DFT results

r²SCAN+U run on Rb₃Li₂PuBr₉ [P-3m1] finished: magnetic moment = 0.00 Bohr magnetons per atom
r²SCAN+rVV10 run on C₁₂H₆N₄ [P-1] finished: average electron effective mass = 3.70 m0
r2SCAN meta-GGA run on ScAg₂In [Fm-3m] finished: B_0 = 96 GPa
r2SCAN meta-GGA run on Au5In2 [C2/m] finished: per-atom electron population of the occupied Au(5d) states = 9.7, mean energy of the filled gold 5d states measured from the Fermi level = -4.70 eV, per-atom electron population of the occupied In(5s) states = 1.4, mean energy of the filled indium 5s states measured from the Fermi level = -5.72 eV, per-atom electron population of the occupied In(5p) states = 2.3, mean energy of the filled indium 5p states measured from the Fermi level = -3.93 eV
r²SCAN+rVV10 run on CsCu₂Br₃ [Cmcm] finished: Cu quadrupolar coupling magnitude = 11.9 MHz, Cu NQR frequency ν_NQR (highest line) = 6.18 MHz
r²SCAN+rVV10 run on C₁₆H₁₄Br₂S₂ [P1] finished: m_e* at 13° from the (010) plane normal = 1.1 m0, effective mass m_n* for electrons 12° away from the a axis = 3.2 m0
r²SCAN+U run on CuZn(SO₄)₂ [P2₁/c] finished: EFG tensor eigenvalue V_zz for Cu = -17.4 ×10²¹ V/m², EFG asymmetry (Cu) = 0.06, Cu quadrupolar coupling magnitude = 92.5 MHz, Cu NQR frequency ν_NQR (highest line) = 46.3 MHz, EFG tensor eigenvalue V_zz for Zn = -3.65 ×10²¹ V/m², EFG asymmetry (Zn) = 0.57
r2SCAN meta-GGA run on BaSn [I4₁/amd] finished: D(E_F) = 0.23 per eV per atom
r²SCAN+rVV10 shifted to the HSE06 gap run on Tl₂ZrBr₅F [I4mm] finished: absorption threshold for vertical transitions at α = 1 μm⁻¹ = 3.95 eV, computed offset of the absorption onset above the band gap = 0.57 eV, absorption threshold for vertical transitions at α = 10 μm⁻¹ = 4.21 eV, α at 589 nm (direct transitions only) = 0.00 per μm, η_max of an ideal 0.5 μm thick solar cell (direct transitions only) = 0.2 %
HSE06 hybrid DFT run on NH₄Y(SO₄)₂·H₂O [P2₁/c] finished: computed E_g = 7.60 eV
HSE06 hybrid DFT run on Ti₂PtSi₂ [Immm] finished: computed E_g = 0.00 eV
r2SCAN meta-GGA run on BaAu₂Ga₅ [C2/m] finished: Re(ε) at 633 nm = -8.5, imaginary relative permittivity (2nk) at 633 nm = 29
r²SCAN+U run on Sr₂BiFeO₆ [Fm-3m] finished: m_e* (DOS) = 0.29 m0, 300 K effective density of conduction-band states N_C = 3.9e+18 cm⁻³, separation between the lowest conduction band and the next one of the same spin = 1.26 eV, m_h* = 0.66 m0, density-of-states mass m_d* for holes = 1.8 m0, effective density of states for holes at T = 300 K = 5.9e+19 cm⁻³
r2SCAN meta-GGA run on CoTi₃Se₆ [R-3] finished: average Co Bader charge = 0.65 e, average Ti Bader charge = 1.66 e, average Se Bader charge = -0.94 e
r2SCAN meta-GGA run on Sr2ZnGa2 [C2/m] finished: elastic modulus c44 = 29.6 GPa, elastic modulus c55 = 18.3 GPa, elastic modulus c66 = 24.5 GPa, elastic modulus c15 = 0.4 GPa, elastic modulus c25 = -4.6 GPa, elastic modulus c35 = 3.7 GPa
r2SCAN meta-GGA run on Sr₃Au₂Sn₇ [P2/m] finished: ε_2^inter(3 eV) = 13, ε_2^inter(5 eV) = 4.6
r²SCAN+rVV10 run on CsCaInBr₆ [P312] finished: average electron effective mass = 0.87 m0
r2SCAN meta-GGA run on Sr₂MnZrS₅ [Cmc2₁] finished: highest spin moment in any atom-centred sphere = 4.02 Bohr magnetons, total energy of the lowest non-AM ordering minus that of the lowest AM ordering = -55 meV per magnetic atom
r²SCAN+U+rVV10 run on Rb₃MnCl₇ [P4/mbm] finished: magnetic moment = 0.27 Bohr magnetons per atom
r²SCAN+U run on Sr3NiInO6 [C2/c] finished: μ_0M_s = 0.078 T
r²SCAN + SOC run on CsSn₂Br₅ [I4/mcm] finished: spin-orbit-induced spin splitting in the valence band = 0.00 meV, α (VB spin splitting) = 0.00 eV Å, conduction-band spin splitting = 0.00 meV, conduction band spin splitting parameter α_c = 0.00 eV Å
r²SCAN+rVV10 run on Y₃Ru₂ [I4/mmm] finished: volume = 22.5 Å³ per atom
HSE06 hybrid DFT run on Sr₂ZnPtO₆ [C2/m] finished: computed E_g = 0.47 eV
r²SCAN+rVV10 run on NaYSnCl₆ [P-31c] finished: formation energy per atom = -2.06 eV per atom